| compound | symmetry | case | functional | result |
|---|---|---|---|---|
| MgRu2O6 | P42/mnm | (101) surface, ending in O over RuO, from the bulk band edges | r2SCAN | electron affinity 6.48 eV |
| YTeI | Pmmn | - | r2SCAN+rVV10 | monolayer electron affinity χ 4.05 eV; layer thickness between outermost atomic planes 6.63 Å; interlayer spacing in the crystal 8.65 Å; shortest interlayer contact distance d_min 4.27 Å |